First-principles data

formula & space group & system & functional & remark & principal ¹⁷O hyperfine value (smallest in size) [MHz] & principal ¹⁷O hyperfine value (middle in size) [MHz] & principal ¹⁷O hyperfine value (largest in size) [MHz] & core-polarization part of the isotropic ¹⁷O hyperfine coupling [MHz] \\
\hline
alpha-Al2O3 & R-3c & Zn on Al's site next to interstitial H, charge +1, spin 1/2, about C1 symmetry, nucleus: O with 4 Al at 1.88 to 2.04 Å, 2.45 Å from the atom with the most spin & HSE06 hybrid DFT & - & 5.67 & 5.80 & -79.9 & 23.8 \\
beta-gallium sesquioxide & - & (V_O–Li_Ga) defect complex, charge -1, spin 1/2, on the O site with 3 Ga at a mean 1.91 Å and the Ga site with 6 O at a mean 2.00 Å, about C1 symmetry, nucleus: O with 3 Ga at 1.84 to 1.95 Å, 3.53 Å from the atom with the most spin & HSE06 hybrid DFT & this charge is never the stable one & -10.8 & -10.9 & -17.8 & 1.48 \\
monoclinic hafnium(IV) oxide & P2₁/c & (Liᵢ–Sn_Hf) defect complex, charge 0, spin 1/2, about C1 symmetry, nucleus: O with 2 Hf at 2.03 to 2.13 Å, 1 Sn at 2.14 Å and 1 Li at 2.22 Å, 2.14 Å from the atom with the most spin & HSE06 hybrid DFT & this charge is never the stable one & -58.7 & -58.8 & -89.7 & 7.65 \\
argutite (germanium(IV) oxide) & - & (V_Ge–Si_Ge) defect complex, charge -3, spin 1/2, about C1 symmetry, nucleus: O with 1 Si at 1.80 Å and 1 Ge at 1.93 Å, with the most spin & HSE06 hybrid DFT & - & 69.9 & 73.7 & -319 & 110 \\
baddeleyite (zirconium(IV) oxide) & - & Au_Zr center, charge +2, spin 1/2, about C1 symmetry, nucleus: O with 3 Zr at 2.07 to 2.13 Å, 2.66 Å from the atom with the most spin & HSE06 hybrid DFT & - & 2.17 & 2.43 & -32.9 & 9.87 \\
MgO (magnesium monoxide) & Fm-3m & (V_Mg–Na_Mg) defect complex, charge +1, spin 2, about C2v symmetry, nucleus: O with 6 Mg at 2.06 to 2.14 Å, 5.83 Å from the atom with the most spin, mean of 2 alike & HSE06 hybrid DFT & - & 0.97 & 1.01 & -3.53 & 1.21 \\